Computed values

initially bare Si(111), with adatoms and rest atoms (2×2), after adsorbing 15.6 Br per nm² (1.53 nm² cell) was studied in r2SCAN+rVV10 (remark: a rebuilt layer, which a real surface needn't reach; from a provisional projection), where its average back-bond ICOHP to Si before surface modification (bonds that stay intact, surface Si that receives 1 added Br) equals -5.27 eV and its avg. ICOHP (Si–Si back bonds, intact), after modification, surface Si bound to 1 added Br equals -5.55 eV.